## Mg2Zn2NiO5 (R-3m), transition: either
HSE06 fit to orders results
Weiss temperature θ from exchange constants fitted to HSE06 spin-configuration energies: 27 K